Calculated properties

[r2SCAN] amorphous TiNbOx (Ti:Nb = 57:43) (remark: a learned potential made the glass): total dielectric constant (electronic + ionic) = 27.476
[r2SCAN] amorphous AlLaCaOx (Al:La:Ca = 80:15:5) (remark: a learned potential made the glass): total dielectric constant (electronic + ionic) = 11.693
[r2SCAN] amorphous AlNbOx (Al:Nb = 84:16) (remark: a learned potential made the glass): total dielectric constant (electronic + ionic) = 11.407
[r2SCAN] amorphous HfLaOx (Hf:La = 50:50) (remark: a learned potential made the glass): total dielectric constant (electronic + ionic) = 21.654